Compound	Symmetry	Functional	Result	observed
Al9 Ba1 Fe2 H2	Cmmm, #65	r²SCAN	ρ 3.74 g/cc; atomisation energy per atom 3.73 eV atom⁻¹; total DOS at the Fermi energy 0.161 per eV per atom	-
Ga2 Zr3	P4/mbm, #127	r²SCAN	ρ 6.86 g/cc; formation energy ΔE_cp relative to the most competing phases -10 meV/atom; atomisation energy per atom 5.17 eV atom⁻¹; total DOS at the Fermi energy 0.66 per eV per atom	-
Co3P4	C2/m	r²SCAN	ρ 5.91 g/cc; formation energy ΔE_cp relative to the most competing phases 78 meV/atom; atomisation energy per atom 4.39 eV atom⁻¹; total DOS at the Fermi energy 0.33 per eV per atom	-
Bi1 O2 Tl1	P2/c, #13	r²SCAN	ρ 8.62 g/cc; formation energy ΔE_cp relative to the most competing phases 17 meV/atom; atomisation energy per atom 3.57 eV atom⁻¹	-
Co2 S1	Fm3̄m, #225	PBE	ρ 7.34 g/cc; formation energy ΔE_cp relative to the most competing phases 148 meV/atom; atomisation energy per atom 4.56 eV atom⁻¹; total DOS at the Fermi energy 0.95 per eV per atom	-
Ni2 Sc1 Si2	I4/mmm, #139	r²SCAN	ρ 5.29 g/cc; formation energy ΔE_cp relative to the most competing phases -47 meV/atom; atomisation energy per atom 5.34 eV atom⁻¹; total DOS at the Fermi energy 0.68 per eV per atom	-
Au1 F1 O1	P2₁/c, #14	r2SCAN+D4	ρ 9.03 g/cc; formation energy ΔE_cp relative to the most competing phases 9 meV/atom	-
Pd4PtSnP	Pmm2	r²SCAN	ρ 11.68 g/cc; formation energy ΔE_cp relative to the most competing phases -9 meV/atom; atomisation energy per atom 4.64 eV atom⁻¹; total DOS at the Fermi energy 0.41 per eV per atom	-
Ge1 Ni6 Si1 Sn2	P6̄m2, #187	PBEsol	ρ 8.52 g/cc; total DOS at the Fermi energy 0.48 per eV per atom	-
As1 Cd1 K1	P4/nmm, #129	r²SCAN	ρ 4.54 g/cc; formation energy ΔE_cp relative to the most competing phases -102 meV/atom; atomisation energy per atom 2.16 eV atom⁻¹	-
Ca3Cu2Si2	Imm2	r²SCAN	ρ 3.19 g/cc; atomisation energy per atom 3.73 eV atom⁻¹; total DOS at the Fermi energy 0.45 per eV per atom	-
In1 Rh2 Sn3	Cmmm, #65	r²SCAN	ρ 9.50 g/cc; formation energy ΔE_cp relative to the most competing phases 37 meV/atom; atomisation energy per atom 4.22 eV atom⁻¹; total DOS at the Fermi energy 0.35 per eV per atom	-
CrB-type yttrium monosilicide	-	PBEsol	ρ 4.61 g/cc; total DOS at the Fermi energy 0.53 per eV per atom	density = 4.54 g/cm³ (BCr type)
zinc nitride fluoride	Pna2₁, #33	r²SCAN	ρ 5.13 g/cc; formation energy ΔE_cp relative to the most competing phases 13 meV/atom; atomisation energy per atom 3.15 eV atom⁻¹	-
Mn1 Nb1 O6 Sr2	I4/m, #87	r²SCAN	ρ 5.58 g/cc; formation energy ΔE_cp relative to the most competing phases -20 meV/atom; atomisation energy per atom 6.00 eV atom⁻¹	-
Bi1 F7 Pb2	I4, #79	r²SCAN	ρ 8.22 g/cc; formation energy ΔE_cp relative to the most competing phases -3 meV/atom	-
S5 Sr1 Y4	I4/mmm, #139	r²SCAN	ρ 4.53 g/cc; formation energy ΔE_cp relative to the most competing phases 46 meV/atom; atomisation energy per atom 5.56 eV atom⁻¹; total DOS at the Fermi energy 0.42 per eV per atom	-
Cd2 Cl2 S1	I4̄2d, #122	r²SCAN	ρ 4.63 g/cc; formation energy ΔE_cp relative to the most competing phases 35 meV/atom; atomisation energy per atom 2.65 eV atom⁻¹	-
K1 Sb1 Sr1	P6₃/mmc, #194	r2SCAN+rVV10	ρ 3.97 g/cc; formation energy ΔE_cp relative to the most competing phases -46 meV/atom; atomisation energy per atom 2.88 eV atom⁻¹	-
lithium antimonate	C2/m, #12	r²SCAN	ρ 5.06 g/cc; formation energy ΔE_cp relative to the most competing phases 16 meV/atom; atomisation energy per atom 4.37 eV atom⁻¹	-
Lu2Ni2I	P63/mmc	r2SCAN+rVV10	ρ 9.10 g/cc; formation energy ΔE_cp relative to the most competing phases 76 meV/atom; atomisation energy per atom 4.76 eV atom⁻¹; total DOS at the Fermi energy 0.70 per eV per atom	-
CoBrCl	Pmm2	r2SCAN+rVV10	ρ 3.80 g/cc; atomisation energy per atom 3.40 eV atom⁻¹	-
Cu1 Na1 Se1	P4/nmm, #129	r²SCAN	ρ 4.90 g/cc; formation energy ΔE_cp relative to the most competing phases 41 meV/atom; atomisation energy per atom 3.22 eV atom⁻¹	-
Cs2 Ge1 I4	Fmm2, #42	r2SCAN+rVV10	ρ 4.34 g/cc; formation energy ΔE_cp relative to the most competing phases 14 meV/atom; atomisation energy per atom 2.80 eV atom⁻¹	-